Computed values

Formula, Space group, Case, Theory, Remark, Result
R-phase BiFeO3, -, "biaxial ε∥ = -2%, (11-20) plane", r2SCAN, -, mean electron mass 2.94 electron masses
ZrTiAs2Se2, #44, -, vdW-DF-cx, -, calculated band gap 0.0 eV
Sr12Si3GeO4, #6, uniaxial [001] strain of +3%, CAM-B3LYP, -, calculated band gap 3.3 eV
TaSn2SSe5, #156, "biaxial ε∥ = -1.5%, (0001) plane", r2SCAN+D3(BJ), -, lattice constant a 3.635 Å; lattice constant c 18.69 Å; density 6.561 g/cm³; mean distance to the nearest neighbour 2.627 Å; shortest distance from Sn to its first shell of neighbours 2.569 Å; longest distance from Sn to its first shell of neighbours 2.662 Å
TaS2, -, two-dimensional structure, r2SCAN, -, density of states within about 0.2 eV of the Fermi level 0.537 states/eV per atom
monoclinic Pt3Si, -, -, PBEsol, -, density of states within about 0.2 eV of the Fermi level 0.214 states/eV per atom
K3CeP2S8, P21/c, -, MVS, -, net moment 0.1 μB per atom
LaAu2Hg2, #139, -, GAM, -, density of states within about 0.2 eV of the Fermi level 1.126 states/eV per atom
Na2LaYTe4, #10, -, TPSSh, -, calculated smallest direct gap 1.888 eV
SnO2, #87, [100]–[001] shear strain: +1.12%, rigid-ion Morse (force field), -, energy relative to the unstrained cell 0.457 meV/atom; shear stress 0.869 GPa
Ru2Hf2C3, #12, -, r2SCAN, -, density of states within about 0.2 eV of the Fermi level 0.497 states/eV per atom
Ge6Si5C3, #8, under 2 GPa pressure, GFN1-xTB (tight binding), -, calculated band gap 0.0 eV
Ag3InSb2, #63, -, HSE06, -, calculated band gap 0.0 eV
RhPt5Al4, #123, -, PBEsol, without LO-TO splitting, top optical phonon 352 cm⁻¹
AgBC4N4, #215, -, PBEsol, -, volume 18 Å³ per atom
UHg2, #191, -, PBEsol+SOC, -, calculated band gap 0.0 eV